1. Bi1 Ga1 Ir2 S6 (space group P2_1/m, #11): HSE theoretical Eg^dir 1.98 eV, theoretical Eg^SOC 1.52 eV, theoretical direct gap Eg,dir with spin-orbit coupling included 1.64 eV
2. FrEuBi (space group P4/nmm): r²SCAN+rVV10 magnetic moment 0.00 Bohr magnetons per atom